{"formula": "a-Si3N4 with an areal density of 4.3 per nm² for NH2 and 4.3 per nm² for NH", "case": "thiophene adsorbed, supercell area 1.16 nm², p_gas = 10 Pa", "xc": "transition-state theory on ωB97M-V//r2SCAN+rVV10", "remark": "not checked against measurements; one patch of a glass that a learned potential made; the slab has a lower form", "log10 of the equilibrium fractional coverage by the intact molecule, ignoring reactions (250 °C)": -6.4}
{"formula": "the gas-phase dissociative electron attachment e⁻ + HfCp2Me → HfCp2⁻ + CH3", "xc": "ωB97M-V//ωB97X-D3(BJ)", "remark": "not checked against measurements", "thermochemical threshold energy at 0 K [eV]": 3.21}
{"formula": "[CrCl(OH)(H2O)4]⁺(aq)", "case": "geometry: octahedral, multiplicity: 4", "xc": "B3LYP-D4/C-PCM with no outer waters", "bond length from Cr to Cl [Å]": 2.308, "bond length from Cr to hydroxide [Å]": 1.864, "shortest bond length from Cr to water [Å]": 2.043, "longest bond length from Cr to water [Å]": 2.096}
{"formula": "gaseous WO2H", "case": "name: hydridodioxotungsten", "xc": "ωB97X-D3(BJ)", "Hirshfeld charge on the W atom [e]": 0.75, "Hirshfeld charge on each O atom [e]": -0.33, "Hirshfeld charge on the H atom [e]": -0.09, "Hirshfeld spin population on the W atom": 0.95, "Hirshfeld spin population on each O atom": 0.02, "Hirshfeld spin population on the H atom": 0.01}
{"formula": "cubic Ir (iridium)", "sg": "Fm-3m", "case": "freestanding (110) thin film (t = 1.09 nm), thickness: 8 atomic layers, top-side adsorbate: ordered O at 9.5 atoms/nm², temperature: 300 K, transport direction: [001]", "xc": "RPBE on rescaled r2SCAN geometries", "remark": "not checked against measurements", "ballistic conductance per width [G₀/nm]": 14.8, "ballistic conductance per cross-sectional area [×10¹⁵ S/m²]": 1.04, "ratio to the bulk's ballistic conductance per area": 0.518, "ratio to the bulk's conductivity (at the same constant relaxation time)": 0.232}
{"formula": "gaseous YCl3(NHMe2)", "xc": "PBE0-D3(BJ)", "dipole moment [D]": 5.37, "HOMO energy [eV]": -8.54, "computed HOMO-LUMO gap [eV]": 7.61, "zero-point energy [kJ/mol]": 258.6, "standard entropy at 298 K [J/(mol K)]": 456, "harmonic wavenumber of the strongest infrared band [cm-1]": 361}
{"formula": "model 3 of the SiO2/Si(001) interface", "case": "O atom (bonded to 2 Si at 1.62 to 1.64 Å with an angle of 131°; 3.9 Å from the defect's centre; 1.7 Å into the Si from the interface) at a regular Si-Si bond with added H (charge 0; spin moment 1 μB; 0.5 Å into the Si from the interface) in a stack", "xc": "HSE06 ΔSCF", "remark": "atoms' shifts narrowly missed their lab check; one small model of the interface; the mean of any spin-split line; the passivant doesn't stay bonded at the defect; the named bond stays whole, and another breaks; includes this model's interface dipole", "core-level O 1s binding-energy shift (relative to the mean line inside the amorphous SiO2 without the defect) [eV]": -1.57}
{"formula": "O vacancy near the amorphous HfO2/amorphous InGaZn4O7 interface", "case": "a-InGaZn4O7 side of interface 1, d = 2.7 Å", "xc": "HSE06", "remark": "one site in one model; one charge is only metastable; the glass itself may hold the carrier; includes a wider rearrangement of the stack; a lower structure may be missing; this method missed its lab check", "transition level above valence band of amorphous InGaZn4O7 (+2/0) [eV]": 2.89}